Calculated properties

DFT-PBEsol gives the W-Rh compound WRh [Pmma] (+1.2% (010) biaxial strain) a D(E) averaged from about 0.2 eV below to about 0.2 eV above E_F of 0.725 states/eV per atom, a mean Fermi velocity ⟨v_F⟩ of 5.273 10⁵ m/s, an energy relative to the unstrained structure of 8.689 meV atom⁻¹ and a half-trace of the in-plane stress tensor (compression negative) of 8.035 GPa.
DFT-HSE06 predicts that In2AlAsSb2 [I-4m2] has a theoretical direct band gap of 0.734 eV.
DFT-r2SCAN gives Sn2AsS [R-3m] a formation enthalpy of -0.19 eV/atom.
DFT-r2SCAN predicts that AgSc2AsSe2 [I-4m2] has an atomic volume of 27.8 A^3/atom.
PET-MAD-S 1.6 (machine-learned potential) gives calcium silicofluoride [Fm-3m] a G_Hill of 28.07 GPa, a Hill Young's modulus E_H of 74.26 GPa, an elastic stiffness constant C11 of 181.8 GPa, an elastic stiffness constant C12 of 13.88 GPa, an elastic stiffness constant C44 of 10.56 GPa and a Poisson's ratio (Hill) of 0.323.
DFT (LDA) gives the Ir-Ni compound Ir2Ni [P-3m1] a lowest zone-center optical phonon frequency (negative if imaginary) of 99.07 cm^-1.
r2SCAN0 predicts that yttrium gallium nitride (YGaN2) [P2/m] has a theoretical energy band gap of 3.09 eV.
HISS predicts that manganese indium gallium carbide (Mn6InGaC2) [Fm-3m] ([001] axis strained by +2%, remaining dimensions unchanged) has a D(E) averaged from about 0.2 eV below to about 0.2 eV above E_F of 0.125 states/eV per atom, a spin polarization near the Fermi level of 72.70 %, a maximum site-projected spin moment of 4.052 μB, an energy relative to the unstrained structure of 3.702 meV atom⁻¹ and a uniaxial stress (tension positive) of 3.775 GPa.